Compound; Space group; Functional; Remark; Mixing energy relative to HfMoSi and VMoSi in the P6̄2m structure [meV/atom]
Hf₂VMo₃Si₃; Amm2, orthorhombic; BLYP; doubtful: it includes the strain energy of another functional's geometry; 21.62